TaSnS4, atomically thin sheet by PBE → density of states within about 0.2 eV of the Fermi level 0.379 states/eV per atom
RbYAl8 (space group C2/m), at the lattice parameters of KYAl8 by LDA → density of states within about 0.2 eV of the Fermi level 0.279 states/eV per atom
InB3N4 (space group P-6m2) by rev-vdW-DF2 → density of states within about 0.2 eV of the Fermi level 0.081 states/eV per atom
InGa3P3Sb (space group Pmm2), uniaxial strain ε = -1.2% along [100] by optB88-vdW (remark: doubtful) → density of states within about 0.2 eV of the Fermi level 0.027 states/eV per atom
rock-salt SnSb (space group Fm-3m), +3% biaxial strain in the (001) plane, other dimensions held by r2SCAN → density of states within about 0.2 eV of the Fermi level 0.451 states/eV per atom, mean Fermi velocity 13.05 10⁵ m/s, energy relative to the unstrained cell 22.91 meV/atom, mean in-plane stress, positive in tension 3.860 GPa
YIn2GaN4 (space group Pmm2) by LDA (remark: doubtful) → density of states within about 0.2 eV of the Fermi level 0.085 states/eV per atom
CrMoN2 (space group Pmm2), -0.5% equibiaxial strain in (001) by vdW-DF-cx → density of states within about 0.2 eV of the Fermi level 0.613 states/eV per atom, mean Fermi velocity 3.580 10⁵ m/s, energy relative to the unstrained cell 1.209 meV/atom, mean in-plane stress, positive in tension -4.358 GPa
LiZn3B (space group P6/mmm) by r2SCAN (remark: doubtful) → density of states within about 0.2 eV of the Fermi level 0.222 states/eV per atom
SrCa6Si (space group P4/mmm) by PBEsol (remark: doubtful: the k-mesh, or the interpolation on it, may be too coarse) → density of states within about 0.2 eV of the Fermi level 0.829 states/eV per atom
SbTaAs2Cl2 (space group P3m1), pressure: 8 GPa by LDA → density of states within about 0.2 eV of the Fermi level 0.537 states/eV per atom
TiRu (space group Pm-3m), at the lattice parameters of ZrRu by PBE → density of states within about 0.2 eV of the Fermi level 0.296 states/eV per atom, mean Fermi velocity 4.970 10⁵ m/s, shear modulus (Hill average) 60.28 GPa, Young's modulus (Hill average) 146.9 GPa, elastic constant C11 218.4 GPa, elastic constant C12 21.25 GPa
TiAuPdSn (space group F-43m), pressure: 15 GPa by PBE → density of states within about 0.2 eV of the Fermi level 0.573 states/eV per atom